- SrLa2Se3 [P-3m1]: r²SCAN+rVV10 G-modulus 34.7 GPa, tensile modulus 88.0 GPa, Poisson's ratio (μ) 0.27, density ρ 5.79 g/cc, K 63.4 GPa, A^U 1.9
- ordered MnCoGe0.5Si0.5 [Pmc2_1]: DFT-r2SCAN saturation magnetisation μ_0M_s 1.24 T, spin polarization at the Fermi level 70 %